Compound; Space group; Case; Theory; Remark; Work function [eV]
HfInPd2 (110) surface; P4/mmm; 7.1 Å thick; r²SCAN; -; 4.33
Fe7Zr6 (10-11) surface; R-3m; 4.2 Å thick; PBEsol+SOC; -; 3.54
YRu4Sn6; I-42m; (001) surface, 14.7 Å film; HSE; -; 4.72
Mg5NiZn4 (110) surface; P4/mmm; 6.7 Å thick; WC; doubtful: the cells may differ in a second way, such as a distortion that only some of them made, so their differences needn't come from the stated change; 3.64
NbMo2; I4/mmm; (110) surface, 6.7 Å film; BLYP; -; 3.84
IrMgSc2; -; film with its surfaces parallel to the (110) planes, ≈9-Å-thick layer with the outermost Ir substituted by Ru, indices in the ordered crystal's lattice basis; mBEEF; -; 3.75
IrScTi; -; film with its surfaces parallel to the (001) planes, thickness t ≈ 8 Å (ordered-cell indices); HSEsol; -; 3.20
NiTa8 (100) surface; I4/mmm; 9.5 Å thick; GGA-PBEsol; -; 3.98
LaRuSn (001) surface; C2/m; 5.0 Å thick; BLYP; -; 1.90
Ca5Pd4Rh (110) surface; P4/mmm; 9.9 Å thick; GGA-PBEsol; -; 3.08
SrMgZnGe2; I-4m2; (100) surface, 6.6 Å film; AM05; -; 3.22
Ti5WZn2 (100) surface; I4/mmm; 11.3 Å thick; HISS; -; 4.42